{"compound": "a-InGaZnO4", "system": "O atom (bonded to 1 In and 2 Ga; 3.55 Å from the defect) at interstitial H (charge -1; as H on metal; nearest metals Zn at 1.6 Å, Zn at 1.7 Å, Ga at 2.5 Å, Ga at 2.8 Å and In at 3.5 Å)", "method": "HSE06 on r2SCAN geometries", "remark": "such values missed their lab check; a learned potential made the glass; usually not the lowest form at this charge; includes a lasting rearrangement of the glass", "quadrupole coupling C_Q of ¹⁷O [MHz]": 5.62}